Relaxed structures from a DFT study of interstitial O near the interface of amorphous HfO2 on amorphous In3GaZn2O8

They can include metastable forms and reference structures, such as a clean host or a free molecule. Learned potentials proposed many of the starting structures, and made any amorphous part.

A periodic cell (Ga20Hf80In60O321Zn40, charge -1, net moment 1 μB), relaxed in HSE06:
521
Lattice="11 11 0 -11 11 0 0 0 26.6804" pbc="T T T"
O 6.167 8.267 0.023
O 5.119 14.398 0.048
In 1.686 9.133 0.248
O 2.642 12.175 0.195
O 4.338 16.946 0.3
In 1.676 20.3 0.276
O 4.333 5.721 0.365
O 5.002 10.946 0.524
O -6.033 11.116 0.564
Ga 0.792 4.056 0.743
O 3.491 8.265 0.702
O -7.548 8.386 0.701
Ga 0.8 15.179 0.737
O -0.54 5.347 0.933
O -0.575 16.506 0.877
In -1.384 1.789 0.971
Zn 4.432 12.838 0.97
In -1.353 12.872 0.955
O 0.432 7.708 1.123
Zn -5.942 12.955 1.137
O 0.26 18.871 1.15
O -3.994 5.376 1.411
Zn -4.089 7.465 1.436
O 7.36 9.71 1.407
O -3.965 16.317 1.425
O -3.549 9.7 1.455
Zn 6.866 7.346 1.606
O -2.13 7.368 1.587
In -1.369 9.411 1.785
In -1.347 20.368 1.792
O 0.556 2.575 1.907
O 0.74 10.178 1.86
In -9.076 11.986 1.916
O 1.911 16.178 1.937
O 0.689 21.288 1.9
O 1.915 5.035 1.969
In 4.718 9.535 2.036
In -6.161 9.589 1.958
Zn 6.987 11.591 1.981
O 0.547 13.764 1.968
Zn 5.697 15.062 1.995
In 3.632 6.496 2.118
In 1.757 12.031 2.15
In 3.634 17.622 2.095
Zn -3.768 11.458 2.247
O -2.288 18.473 2.201
In -2.166 5.246 2.362
Ga 0.71 6.415 2.429
O 9.058 11.318 2.41
In -2.115 16.259 2.374
Ga 0.691 17.529 2.42
O -1.738 11.429 2.483
O -7.451 13.202 2.455
O -4.576 13.319 2.538
O 6.289 13.297 2.515
Zn -5.037 15.174 2.523
O 3.455 13.223 2.649
O -5.638 7.706 2.744
O -1.888 3.166 2.779
O 5.294 7.645 2.822
O -1.886 14.213 2.785
O -7.9 10.468 2.943
O 3.067 10.445 3.029
O 2.07 18.466 3.228
Zn 2.991 3.837 3.31
O 2.099 7.332 3.278
Zn 3.017 14.948 3.341
O 4.618 16.097 3.31
O 4.585 5.045 3.482
O 5.759 10.718 3.503
O -5.225 10.76 3.537
O -0.534 5.931 3.667
In 1.51 9.225 3.709
O -0.479 16.876 3.669
In 1.503 20.348 3.727
O -0.741 9.11 3.887
Zn -6.784 11.89 3.859
Zn 4.26 11.92 3.878
Zn 7.571 13.447 3.93
O -0.716 20.17 3.92
In -0.059 3.369 4.013
Zn -3.248 13.433 3.999
In -0.019 14.48 4.005
O 0.578 1.294 4.311
O -3.108 5.646 4.26
O 0.662 12.309 4.261
O -3.158 16.592 4.257
In -1.07 11.146 4.513
In 9.844 11.158 4.5
In -1.879 18.433 4.508
In -5.242 6.544 4.595
In 5.693 6.588 4.729
In -1.795 7.398 4.65
O 1.797 4 4.774
O -3.754 8.105 4.833
O 1.831 15.042 4.817
O 7.178 8.09 4.948
O 7.936 11.712 4.949
O -3.002 11.677 4.958
In -4.398 9.94 5.303
In 6.582 9.967 5.297
O -7.59 12.326 5.506
O 3.463 12.321 5.549
O 3.79 17.919 5.639
O -1.227 3.693 5.666
O 3.772 6.892 5.715
O -3.958 14.084 5.709
O 7.028 14.109 5.704
O -1.223 14.663 5.658
O -9.188 9.343 5.774
O 1.804 9.264 5.761
Ga -2.937 4.657 5.861
Ga -2.939 15.65 5.869
In -9.534 12.076 6.249
In 1.518 12.142 6.237
In 2.557 5.24 6.251
O -4.723 5.532 6.336
O -6.298 9.724 6.296
O 4.7 9.704 6.333
In 2.582 16.301 6.271
O -4.728 16.49 6.381
O -1.14 7.91 6.543
Ga -7.679 8.476 6.502
Ga 3.311 8.467 6.54
O -0.35 11.042 6.509
O 10.569 11.02 6.518
O -1.164 18.861 6.45
Ga -6.789 11.409 6.902
Zn -5.523 14.586 6.895
Zn 5.477 14.597 6.882
Zn 0.206 20.143 6.917
Zn 0.269 9.163 6.969
Ga 4.23 11.393 6.95
In -3.406 12.411 6.966
In 7.594 12.435 6.953
O -3.602 10.348 7.2
O 7.391 10.37 7.197
O -5.471 12.561 7.4
O 5.538 12.573 7.422
O 3.795 4.237 7.516
O -2.231 5.297 7.475
O 0.981 5.498 7.51
O 3.816 15.272 7.519
O -2.233 16.272 7.483
O 0.989 16.508 7.518
In -0.459 3.953 7.675
In -0.448 14.96 7.668
O 0.813 2.223 7.915
Ga -1.875 7.029 7.938
O -8.3 11.278 7.914
O 2.696 11.274 7.931
O 0.832 13.242 7.916
Ga -1.882 18.026 7.882
O -1.953 2.303 8.082
O -1.941 13.288 8.076
Zn -4.656 6.052 8.158
Zn -4.643 17.036 8.191
O 2.82 19.09 8.239
O 2.805 8.096 8.276
In -0.701 11.575 8.562
In 10.268 11.561 8.562
O -3.483 7.548 8.741
O 7.521 7.546 8.724
O -4.694 15.063 8.829
O 6.317 15.085 8.816
O 0.432 20.733 8.821
O 0.443 9.752 8.857
Zn 1.451 6.714 8.991
Zn 1.452 17.726 8.992
In -3.995 9.649 9.086
In 7.004 9.642 9.072
O -0.619 7.012 9.291
Zn -8.887 12.906 9.341
O -0.638 18.015 9.257
Zn -5.603 12.304 9.413
Zn 5.41 12.317 9.428
Zn 2.122 12.913 9.353
In -8.427 9.762 9.507
In 2.584 9.772 9.537
In 4.285 4.452 9.558
O -6.01 10.374 9.578
O 4.997 10.385 9.578
In 4.298 15.459 9.559
O -1.989 10.031 9.734
O 9.004 10.034 9.731
O -3.734 12.242 9.722
O 7.271 12.261 9.747
In -2.995 14.346 9.746
In -3 3.353 9.757
O -0.983 4.223 9.797
O -5.739 6.413 9.834
O 5.256 6.406 9.84
O -0.979 15.216 9.79
O -7.038 13.438 9.887
O 3.969 13.447 9.895
Ga -0.535 19.785 10.231
O 2.643 5.649 10.254
Ga -0.527 8.791 10.257
O 2.653 16.652 10.253
O -0.598 1.183 10.515
O -0.592 12.184 10.519
O 1.299 8.033 10.708
O -8.709 11.421 10.73
O 1.29 19.027 10.679
Ga -1.217 5.891 10.781
O 2.297 11.433 10.751
Ga -1.218 16.892 10.754
In -4.005 7.043 10.979
In 6.994 7.044 10.984
In 3.766 7.17 11.136
In 3.779 18.167 11.14
O 1.635 2.947 11.181
O -3.006 5.255 11.174
O -4.38 9.057 11.159
O 6.627 9.06 11.152
In -2.498 11.568 11.241
O 1.636 13.951 11.182
O -3.005 16.255 11.157
O -1.857 7.649 11.332
In 8.503 11.569 11.253
O -1.855 18.647 11.318
O -7.461 9.128 11.545
O 3.556 9.134 11.545
Ga -5.864 10.113 11.538
Ga 5.148 10.118 11.539
In -0.403 3.013 11.577
In -0.402 14.016 11.578
O -2.495 2.695 11.779
Zn -10.265 11.37 11.836
Zn 0.736 11.372 11.847
O -2.499 13.691 11.764
In -7.456 12.902 11.913
In 3.546 12.908 11.925
O 4.036 4.056 12.102
In 2.02 4.766 12.104
O -0.219 9.677 12.085
O 4.038 15.057 12.111
In 2.022 15.772 12.097
O -0.138 16.226 12.15
O -0.216 20.673 12.067
O -0.137 5.221 12.165
O -5.595 11.868 12.219
O 5.409 11.871 12.227
O 5.398 6.743 12.549
O -5.592 6.737 12.554
In 1.311 8.314 12.78
In 1.319 19.32 12.757
Zn -2.962 4.199 12.914
Zn -2.96 15.203 12.897
O -2.948 10.695 13.024
O 8.052 10.688 13.032
In -1.889 8.789 13.087
O 2.592 17.589 13.147
In -1.885 19.785 13.074
O -0.175 1.504 13.155
O 2.587 6.581 13.16
O -0.175 12.508 13.16
Ga 4.963 5.088 13.269
Ga 4.968 16.084 13.277
O -8.382 12.002 13.56
O 2.622 12.006 13.573
O -5.798 9.845 13.663
O 5.202 9.85 13.676
O -4.612 15.096 13.797
O 6.386 15.087 13.815
O -0.301 18.489 13.84
O 1.228 3.922 13.946
O -0.307 7.481 13.857
O 1.227 14.926 13.942
Zn -5.131 8.04 13.989
Zn 5.868 8.043 13.984
O 7.728 7.737 14.097
O -3.269 7.76 14.131
Hf -4.634 11.402 14.208
Hf 6.355 11.413 14.215
Zn -7.623 10.365 14.322
Zn 3.371 10.364 14.336
Hf -0.032 16.579 14.35
O -1.805 4.591 14.42
Hf -0.029 5.571 14.367
O -1.802 15.586 14.406
O -8.765 8.771 14.624
O 2.238 8.765 14.634
Hf 1.193 2.022 14.682
Zn -1.202 11.725 14.704
Zn 9.789 11.732 14.697
Hf 1.194 13.03 14.686
O 4.318 5.3 15.005
O 4.316 16.304 15.01
O -5.772 12.922 15.095
O 5.216 12.928 15.112
Hf 3.128 7.001 15.338
Hf 3.131 18.009 15.332
O 0.502 10.949 15.4
O -10.505 10.952 15.389
O -2.914 11.446 15.398
O 8.073 11.474 15.389
Zn -2.697 6.734 15.596
Zn -2.713 17.723 15.576
O -0.552 2.442 15.662
O -6.103 7.978 15.686
O 4.893 7.973 15.681
O -0.551 13.438 15.664
O 1.489 5.902 15.808
Hf -5.169 14.901 15.77
Hf 5.821 14.908 15.79
O 1.485 16.915 15.787
O -0.982 5.953 16.249
O -5.133 10.751 16.167
O 5.87 10.765 16.19
O -8.526 13.375 16.221
O 2.466 13.368 16.235
O -0.989 16.959 16.23
O -7.873 10.715 16.281
O 3.13 10.71 16.296
Hf -1.735 3.867 16.439
O -4.046 5.463 16.394
O -3.5 13.818 16.383
O 7.485 13.823 16.406
Hf -1.729 14.871 16.43
O -4.051 16.459 16.392
Hf -9.621 9.737 16.672
Hf 1.377 9.746 16.702
Hf -6.642 12.201 16.838
Hf 4.343 12.21 16.856
O -3.333 7.946 17.095
O 7.648 7.947 17.065
O 2.463 7.83 17.239
Hf -5.166 8.943 17.207
Hf 5.816 8.933 17.207
O 2.465 18.834 17.223
Hf -3.184 11.934 17.323
Hf 7.79 11.929 17.32
O -6.329 14.397 17.337
O -0.199 8.295 17.403
O 4.646 14.402 17.35
O -0.206 19.301 17.372
O 0.155 4.12 17.593
Hf 0.663 6.422 17.634
O 0.162 15.134 17.581
Hf 0.653 17.427 17.612
O -1.504 10.699 17.705
O 9.474 10.7 17.667
Hf 2.039 3.323 17.899
Hf 2.043 14.327 17.909
O -1.738 2.095 18.238
O -2.342 4.676 18.217
O -1.734 13.103 18.242
O -2.341 15.681 18.204
O -5.034 12.274 18.297
O 5.947 12.28 18.329
Hf -1.952 19.82 18.344
Hf -3.898 6.034 18.36
O -5.67 7.407 18.442
O 5.327 7.4 18.45
Hf -1.934 8.823 18.387
Hf -3.907 17.026 18.358
O -6.471 9.92 18.527
O 4.51 9.904 18.537
O -3.752 10.042 18.535
O 7.229 10.036 18.525
O -9.697 10.677 18.469
O 1.304 10.696 18.487
O 2.2 5.189 18.698
O -7.615 12.892 18.666
O 3.372 12.891 18.693
O 2.2 16.209 18.689
O 0.923 2.143 19.116
O 0.905 13.167 19.119
Hf -0.496 0.58 19.218
Hf -0.488 11.594 19.257
O -4.984 15.79 19.338
O 5.991 15.814 19.317
Hf -0.924 3.691 19.43
Hf -7.331 8.185 19.421
Hf 3.655 8.172 19.45
Hf -5.738 13.979 19.43
Hf -0.916 14.708 19.425
O -0.28 5.9 19.508
O -2.637 7.195 19.523
Hf 5.245 14.007 19.459
O -0.293 16.931 19.48
O -2.643 18.204 19.5
O 1.558 7.741 19.784
O 1.552 18.769 19.753
O -0.94 9.482 20.042
Hf 5.898 10.717 20.029
O -0.965 20.509 19.992
Hf -5.038 10.723 20.061
Hf -8.475 11.689 20.08
Hf 2.51 11.701 20.129
O -4.15 13.371 20.483
O 6.844 13.46 20.504
Hf 1.572 5.792 20.633
O 3.664 6.539 20.642
Hf 1.558 16.815 20.604
O -1.144 1.953 20.694
O -2.256 4.511 20.729
O -6.463 12.034 20.711
O 4.532 12.054 20.748
O -1.152 12.986 20.707
O -2.274 15.522 20.717
O 3.666 17.584 20.651
O -8.254 9.745 20.755
O 2.744 9.742 20.773
O 5.095 9.041 20.924
O -5.902 9.061 20.903
O 0.513 3.997 21.02
O -10.341 11.202 20.993
O 0.659 11.211 21.02
O 0.491 15.068 21.009
Hf -1.653 6.351 21.142
O -6.662 14.658 21.138
Hf -1.672 17.356 21.137
Hf 0.767 9.098 21.242
O 4.321 14.718 21.162
Hf 0.728 20.099 21.181
O -3.619 10.618 21.428
O 7.33 10.662 21.38
O -8.668 12.922 21.718
O 2.301 12.985 21.712
O 0.153 6.967 21.908
O 0.137 18.027 21.86
Hf -3.506 3.515 21.988
Hf -3.473 14.436 21.958
Hf 0.353 2.15 22.058
O -2.832 7.659 22.131
Hf 0.315 13.209 22.129
O -2.963 18.614 22.079
Hf 4.427 5.471 22.212
Hf 4.424 16.514 22.231
O -4.557 5.267 22.355
O -4.551 16.134 22.396
O 2.301 5.582 22.521
O 2.287 16.664 22.507
Hf -7.067 9.194 22.602
Hf 8.189 9.518 22.647
Hf 3.982 9.108 22.67
Hf -2.637 9.582 22.724
Hf -6.804 13.152 22.652
Hf 4.139 13.162 22.683
O 1.982 19.616 22.826
O -0.802 20.416 22.797
O 2.064 8.482 22.852
O -0.621 9.455 22.856
O -2.129 5.348 23.075
O 4.092 11.045 23.143
O -6.725 11.077 23.125
O -2.104 16.412 23.073
O 4.944 7.272 23.202
O -4.752 13.32 23.238
O 6.183 13.402 23.241
O -2.051 13.639 23.248
O -2.142 2.599 23.275
O -6.157 7.442 23.259
O -6.904 15.04 23.642
O 0.579 0.656 23.727
O 0.456 11.89 23.726
O 4.088 15.1 23.659
O 0.411 3.214 23.803
Hf -3.696 6.628 23.765
Hf 1.345 6.791 23.835
O 0.469 14.387 23.804
Hf -3.756 17.568 23.757
Hf 1.393 17.902 23.767
O 7.209 8.654 24.238
O -3.611 8.665 24.274
O -2.275 10.932 24.319
O 8.545 10.892 24.272
Hf -1.297 4.164 24.546
O 3.201 12.896 24.526
Hf -1.235 15.221 24.514
O -7.787 12.845 24.558
Hf -3.399 12.686 24.67
Hf 7.473 12.707 24.657
Hf -0.532 21.253 24.691
O 4.167 9.13 24.799
O -7.245 9.278 24.834
Hf -0.198 10.259 24.767
O -0.037 16.971 24.849
O -0.022 5.749 24.945
O 6.027 11.284 24.945
O -5.223 5.871 24.978
O 2.896 6.323 25.023
O -4.812 11.19 24.974
O 2.852 17.405 24.998
O -5.185 16.793 25.057
O 0.471 8.223 25.203
O 0.573 19.535 25.245
Hf 1.16 1.876 25.261
O 1.88 10.395 25.27
Hf 3.894 11.097 25.307
Hf -6.829 11.171 25.288
Hf 1.236 12.95 25.348
O -2.942 14.518 25.442
O -3.022 3.492 25.489
O -2.573 6.235 25.461
O -2.571 17.338 25.474
Hf 3.838 4.315 25.6
Hf 4.576 7.345 25.639
Hf -6.466 7.497 25.576
Hf 3.834 15.486 25.61
Hf 7.193 9.917 25.963
Hf -3.572 9.913 26.054
O -0.187 0.546 26.198
O -0.439 3.073 26.199
O -0.41 14.205 26.22
O 2.08 14.787 26.155
Hf -0.922 18.126 26.233
O -1.763 20.125 26.24
O 2.132 3.513 26.268
Zn -4.128 4.858 26.257
Hf -0.939 7.064 26.35
O -1.582 9.184 26.262
O -0.127 11.669 26.298
Zn -4.224 15.629 26.323
O -5.73 14.176 26.37
O -4.916 8.383 26.529
O -8.65 11.34 26.483
O 7.888 11.937 26.651
O -3.051 12.007 26.662
